Simulation summary

| crystal | symmetry | case | functional | remark | result |
|---|---|---|---|---|---|
| anti-CdI2-type Ti2O | P-3m1 | -2% uniaxial strain along [1-100] | SevenNet-l3i5 (machine-learned potential) | - | strain energy 4.185 meV per atom; longitudinal stress in uniaxial tension (+) or compression (−) -5.380 GPa |
| B2 N1 P1 | P3m1, no. 156 | +3% (10-10) biaxial strain, out-of-plane dimension fixed | PET-OMAD-S (machine-learned potential) | - | strain energy 27.50 meV per atom; half-trace of the in-plane stress tensor (compression negative) 15.69 GPa |
| Al1 Ga2 Sb3 | I-4m2, no. 119 | ε_[100] = +3.6%, uniaxial | PET-OMat-S (machine-learned potential) | - | strain energy 8.372 meV per atom; longitudinal stress in uniaxial tension (+) or compression (−) 2.402 GPa |
| 27R-carborundum | - | (0001) plane strained biaxially by -1.6% | GFN1-xTB (tight binding) | - | strain energy 9.136 meV per atom; half-trace of the in-plane stress tensor (compression negative) -8.297 GPa |
| Cl3 Cs2 Tl1 | Immm, no. 71 | (001) plane strained biaxially by -0.75% | PET-OMAD-S+D3(BJ) (machine-learned potential) | - | strain energy 0.354 meV per atom; half-trace of the in-plane stress tensor (compression negative) -0.210 GPa |
| Cu3 S3 Se1 V1 | R3m, no. 160 | ε_[11-20] = +0.75%, uniaxial | DFT-r2SCAN | - | strain energy 0.212 meV per atom; longitudinal stress in uniaxial tension (+) or compression (−) 0.452 GPa |
| Ca1 Fe2 Si2 | I4/mmm, no. 139 | +2% strain along [100], no Poisson relaxation | HSE12 | doubtful | strain energy 3.050 meV per atom; longitudinal stress in uniaxial tension (+) or compression (−) 2.849 GPa |
| alpha-rhombohedral elemental boron | - | (0001) plane strained biaxially by +2.4% | MACE-MPA-0+D3(BJ) (machine-learned potential) | - | strain energy 12.08 meV per atom; half-trace of the in-plane stress tensor (compression negative) 11.29 GPa |
| Si (elemental silicon) | Ia-3, no. 206 | (111) plane strained biaxially by -0.5% | LAK | - | strain energy 0.662 meV per atom; half-trace of the in-plane stress tensor (compression negative) -1.080 GPa |
| YVO$_{4}$ (yttrium vanadate) | I4$_{1}$/amd, no. 141 | (001) plane strained biaxially by -1.5% | TM | - | strain energy 5.515 meV per atom; half-trace of the in-plane stress tensor (compression negative) -4.137 GPa |
| La1 Li1 S1 Te1 | R-3m, no. 166 | (10-10) plane strained biaxially by +1.5% | r²SCAN+SOC | - | strain energy 2.543 meV per atom; half-trace of the in-plane stress tensor (compression negative) 0.957 GPa |
| Mg2 O1 S1 | Pmmn, no. 59 | (001) plane strained biaxially by -0.8% | DFT-PBEsol | - | strain energy 1.347 meV per atom; half-trace of the in-plane stress tensor (compression negative) -1.694 GPa |